Sr5Cu2O8 in I4/mmm by r²SCAN -> Δa/a (%) per 1% ΔV/V 0.31, percentage change in lattice constant c for a volume change of 1% 0.37
erbium oxyselenide in P-3m1 by r²SCAN -> static k value 13.1